4H-SiC, Cl–P defect pair (ClC–PSi), 4H polytype, charge 0, on the C site with 4 Si at 1.88 to 1.90 Å and the Si site with 4 C at 1.89 to 1.90 Å, atom: Cl with 3 Si at 2.18 to 2.61 Å and 1 P at 2.74 Å, part of the defect / r²SCAN ΔSCF (remark: such values missed their lab check, which had only other elements) / Cl 2p core-level binding energy shift relative to substitutional Cl on the C site in charge state +3: -2.19 eV / initial-state contribution to the Cl 2p core-level shift relative to substitutional Cl on the C site in charge state +3: -2.34 eV / Cl 2p XPS shift due to final-state effects (referenced to chlorine substituting for carbon in the +3 charge state): 0.15 eV
2H-WS2 (P63/mmc), Cl–Nb defect pair (ClS–NbW), 2H polytype, at the measured lattice, charge 0, atom: Cl with 2 W at 2.47 Å, 1 Nb at 2.50 Å and 4 S at 3.14 to 3.17 Å, part of the defect / r²SCAN ΔSCF (remark: such values missed their lab check, which had only other elements) / Cl 2p core-level binding energy shift relative to substitutional Cl on the S site in charge state +1: -0.65 eV / initial-state contribution to the Cl 2p core-level shift relative to substitutional Cl on the S site in charge state +1: -0.72 eV / Cl 2p XPS shift due to final-state effects (referenced to chlorine substituting for sulfur in the +1 charge state): 0.07 eV
alpha-Al2O3, Cl–Zn defect pair (ClO–ZnAl), charge 0, atom: Cl with 3 Al at 2.13 to 2.23 Å, 1 Zn at 2.35 Å and 6 O at 2.69 to 2.75 Å, part of the defect / PBEsol ΔSCF on r²SCAN geometries (remark: such values missed their lab check, which had only other elements) / Cl 2p core-level binding energy shift relative to substitutional Cl on the O site in charge state +1: -0.79 eV
Cu2O (Pn-3m), Cl–Zn defect pair (ClO–ZnCu), charge 0, atom: Cl with 5 Cu at 2.18 to 2.71 Å, part of the defect / r²SCAN ΔSCF (remark: such values missed their lab check, which had only other elements) / Cl 2p core-level binding energy shift relative to substitutional Cl on the O site in charge state +1: -3.26 eV / initial-state contribution to the Cl 2p core-level shift relative to substitutional Cl on the O site in charge state +1: -3.12 eV / Cl 2p XPS shift due to final-state effects (referenced to chlorine substituting for oxygen in the +1 charge state): -0.14 eV